First-principles data

InAsSe [No. 6] was studied in r2SCAN+rVV10, where its magnetization M equals 0.0 μB/atom.

Sr₃TeO₄I₂ [No. 38] was studied in r²SCAN, where its magnetization M equals 0.0 μB/atom.

Mn₂VSbO₆ [No. 14] was studied in r2SCAN+U, where its magnetization M equals 0.0 μB/atom.

Within r²SCAN, Ti₁₀Ga₃As₃ [No. 189] is found to have a magnetization M of 0.0 μB/atom.

NaSrP [No. 189] was studied in r2SCAN+rVV10, where its magnetization M equals 0.0 μB/atom.

Within r²SCAN, Ti₁₁O₁₈ [No. 1] (remark: the magnetic order is undecided) is found to have a magnetization M of 0.0 μB/atom.

Within HSE, CaMg₂₈Cr₂VO₃₂ [No. 42] (remark: the magnetic order is undecided) is found to have a magnetization M of 0.1 μB/atom.

Ca₈Ge₇MoO₂₄ [No. 2] was studied in r2SCANh (remark: the magnetic order is undecided), where its magnetization M equals 0.1 μB/atom.